Calculated properties

1. ordered Cd0.5Mg0.5S0.25Te0.75 (space group Amm2, #38): GGA-PBEsol volume 30.9 Å^3/atom
2. hawleyite (CdS), -1% strain applied along the [001] axis: r²SCAN crystal density 4.719 g/cm^3, average distance from each atom to its closest neighbor 2.546 Å, minimum first-shell distance around Cd 2.546 Å, distance from cadmium to the furthest atom in its first coordination sphere 2.546 Å, avg. transverse strain εT 0.428 %; vs observed: unstrained CdS (cubic, F-43m): density = 4.83 g/cm³ (298 K)
3. CsF5Pb2 (space group I4/mmm, #139): HISS theoretical Eg^dir 5.278 eV
4. ordered BeSe0.25Te0.75 (space group P-4m2, #115): HSE (remark: without LO-TO splitting) highest optical phonon frequency at Γ 564 1/cm
5. MoTiV2 (space group Fm-3m, #225), lattice fixed to that of TiNb2Mo: OFR2 (remark: doubtful) N(E) within ~0.2 eV of EF 1.105 states/eV per atom, Fermi velocity averaged over the Fermi surface 3.132 10⁵ m/s, electron spin polarization in an energy window around EF -34.64 %, largest local magnetic moment (spin contribution) 1.200 Bohr magnetons
6. ordered Cu2ZnSnSe3.5S0.5 (space group P1, #1), under an applied pressure of 1.5 GPa: GGA-PBEsol volume 21.7 Å^3/atom
7. MgO3Si post-perovskite (space group Cmcm, #63), -1% strain applied along the [010] axis: SCAN+rVV10 strain energy Es 1.171 meV per atom, stress along the uniaxial loading direction (positive for tension) -4.263 GPa
8. ordered Al2Se1.5S1.5 (space group P1, #1): AM05 volume 23.6 Å^3/atom